compound & space group & system & method & remark & result \\
\hline
ordered CdTe0.75Se0.25 & No. 215 & -0.8% biaxial strain in the (001) plane & bond-order (force field) & - & strain energy Es 0.719 meV/atom; average of the two in-plane principal stresses (tension taken as positive) -0.446 GPa \\
La4PdO7 & C2/m & -3% uniaxial strain along [100] & PBEsol & - & strain energy Es 7.594 meV/atom; axial stress under uniaxial loading (tensile positive) -5.327 GPa \\
fcc copper & - & +3% uniaxial strain along [001] & GFN1-xTB (tight binding) & - & strain energy Es 1.619 meV/atom; axial stress under uniaxial loading (tensile positive) 1.213 GPa \\
Cd4Hg2S3Se3 & No. 156 & +1.6% biaxial strain in the (0001) plane, other dimensions held & PBEsol & - & strain energy Es 4.698 meV/atom; average of the two in-plane principal stresses (tension taken as positive) 1.895 GPa \\
Np-Ga compound NpGa3 & No. 123 & +1.5% uniaxial strain along [110] & PET-OMat-S (machine-learned potential) & not the ground state & strain energy Es 1.472 meV/atom; axial stress under uniaxial loading (tensile positive) 1.593 GPa \\
CaGa4O7 (calcium gallium oxide) & No. 15 & +0.5% uniaxial strain along [010] & PBEsol & - & strain energy Es 0.102 meV/atom; axial stress under uniaxial loading (tensile positive) 0.587 GPa \\
Y-Hf-Al compound YHf2Al4 & No. 139 & +1.6% biaxial strain in the (001) plane & BEEF-vdW & - & strain energy Es 6.222 meV/atom; average of the two in-plane principal stresses (tension taken as positive) 3.031 GPa \\
NbO14Sb3Sr4 & No. 8 & -2% biaxial strain in the (001) plane & SevenNet-l3i5 (machine-learned potential) & - & strain energy Es 9.390 meV/atom; average of the two in-plane principal stresses (tension taken as positive) -5.306 GPa \\